Calculated properties

1. hydroxylated rutile SnO₂(110), with 4.7 terminal OH and 4.7 bridging OH per nm², reaction O-[C3H9Si]* + Hf(NMe2)4 → O-Hf(NMe2)3* + [C3H9Si]NMe2 (Hf(NMe2)4 = tetrakis(dimethylamido)hafnium) at a full inhibitor layer of (dimethylamino)trimethylsilane (bound by SiMe3(NMe2) + H* → SiC3H9* + C2H7N; 2.3 per nm²), 1.29 nm² cell: r2SCAN+rVV10 (remark: an unconfirmed saddle; may be too low, as electrons probably enter the slab's coarsely sampled conduction band; other bonds change too; sensitive to the slab's thickness) Bader charge of the reacting O atom at the transition state -1.57 e, Bader charge of the reacting Si atom at the transition state 3.08 e, Bader charge of the reacting Hf atom at the transition state 2.42 e, Bader charge of the reacting N atom at the transition state -1.45 e
2. amorphous WO3 with 4.1 OH per nm² (a model of tungsten's native oxide), carrying the product of O-H* + MoCp2H2 → O-MoH2(C5H5)* + CpH, reaction MoH2(C5H5)* + H2 → MoH3(C5H5)* + H* (with that H on an atom that held the fragment), 1.46 nm² cell, gas at 10 Pa: transition-state theory on HSE06-D3(BJ)//r2SCAN+rVV10 (remark: not checked against measurements; a higher saddle may lie on the way; an unconfirmed saddle; its electronic state is in doubt; one patch of a glass that a learned potential made) Arrhenius activation energy referenced to the adsorbed state at 250 °C 0.77 eV, common logarithm of the forward reaction rate coefficient (per second, from the adsorbed state) at 250 °C 3.3, base-10 logarithm of the reverse rate coefficient in s⁻¹ at 250 °C 1.8, base-10 logarithm of the per-site forward rate in s⁻¹ at 250 °C, assuming no reverse reaction -4.5